First-principles data

AlSb2O6 (P321) by r²SCAN => ε′(633 nm) 2.8, imaginary relative permittivity (2nk) at 633 nm 0.55
inverse Heusler Mn2NiGa (F-43m) by r²SCAN => ε′(633 nm) 5.0, imaginary relative permittivity (2nk) at 633 nm 14